Computed values

The (30-31) surface of Cu5Si3 (space group P63/mcm) was studied in DFT (r2SCAN) (remark: perhaps lowered by a distortion), where its E_surf equals 0.42 J m-2.